First-principles data

HSE06 on r2SCAN geometries predicts that an O atom (bonded to 1 In and 2 Ga; 3.76 Å from the defect) at interstitial H (charge -1; as a hydroxyl; nearest metals In at 2.6 Å, Ga at 2.6 Å, Ga at 3.1 Å, In at 3.3 Å and Ga at 3.4 Å) in amorphous InGaZnO4 of low density (5.53 g/cm³) (remark: such values missed their lab check; a learned potential made the glass; metals trap two of the electrons, and in HSE06 such forms are almost never as stable as charge +1; the sign means little, as η is near 1) has an oxygen-17 quadrupolar coupling C_Q of -5.37 MHz.